Computed values

compound & space group & system & theory & remark & result \\
\hline
4H-silicon carbide & - & Sc–Si defect pair (Sc(Si)–Si(C)), 4H polytype, +1 charge state, Si site with 4 C neighbors at 1.88–1.89 Å and C site with 4 Si neighbors at 1.88–1.90 Å & DFT (r2SCAN) & such values missed their lab check; the frozen core may make Si's shifts 10 to 20% too large & initial-state Si 2p binding-energy shift from the perfect crystal (one atom 4.0 Å from the defect's centre) 0.56 eV; initial-state Si 2p binding-energy shift from the perfect crystal (one atom 4.9 Å from the defect's centre) 1.00 eV \\
beta-Si3N4 & P63/m & Mg on Si's site next to Si on N's site, charge -1, on the N site with 3 Si at 1.73 Å & DFT (r2SCAN) & such values missed their lab check; the frozen core may make Si's shifts 10 to 20% too large & initial-state Si 2p binding-energy shift from the perfect crystal (one atom 3.2 Å from the defect's centre, the lower in value of 2 sorts there) -1.10 eV; initial-state Si 2p binding-energy shift from the perfect crystal (one atom 3.2 Å from the defect's centre, the higher in value of 2 sorts there) -0.92 eV; initial-state Si 2p binding-energy shift from the perfect crystal (one atom 3.3 Å from the defect's centre) -0.90 eV \\